We ran r2SCAN+rVV10 on Ca3Cu2Sn2P4 (P-3m1) and found that its bare plasma frequency ωpl is 0.59 eV, its Fermi velocity vF (rms) is 2.56 ×10⁵ m/s, its product of electrical resistivity ρ and carrier mean free path λ is 385 ×10⁻¹⁶ Ω m², its min. plasma freq. is 0.39 eV, its largest principal value of ωp is 0.67 eV and its ρλ product along the best axis is 310 ×10⁻¹⁶ Ω m².